Calculated properties

## LuZrO3F (space group P21)
DD-r2SCANH with spin-orbit coupling results
theoretical bandgap energy: 6.60 eV

## Sr3ZnCoO6 (space group R-3c)
r2SCAN+U results
B0: 126 GPa

## (001) GdTi4Fe5 surface (space group P4/mmm)
r2SCAN results
surface energy σ: 1.28 J m-2

## CsMo2Br6Cl (space group I41/amd)
r2SCAN+U results
atomic volume: 31.3 Å^3/atom

## Ti2NiBe (space group Pmmn)
r2SCAN results
shear modulus of elasticity: 35.5 GPa
modulus of elasticity in tension: 98 GPa

## SnNbF6 (space group P-1)
HSE06+D3 results
remark: the magnetic order is undecided
maximum atomic magnetic moment μ_max: 0.48 μB
magnetization: 0.09 T

## (100) Mn2CoAl surface (space group P42/mnm)
r2SCAN results
E_vac − EF: 4.32 eV

## Ta4Si (space group P42/m)
r2SCAN results
atomic volume: 16.9 Å^3/atom

## Mn2InTiTe5 (space group P3)
r2SCAN+rVV10 results
atomic volume: 31.3 Å^3/atom

## zinc blende tin carbide (space group F-43m)
r2SCAN results
theoretical smallest valence-to-conduction band separation at the same k-point: 0.97 eV

## Sc2PtAl (space group P4/mmm), (110) surface
r2SCAN results
E_vac − EF: 4.00 eV

## Ag2MgZrO4 (space group P2/m)
r2SCAN results
ρ: 5.99 g/cm³
signed distance to the hull of all other phases (positive above): 20 meV per atom
energy of cohesion: 5.24 eV/atom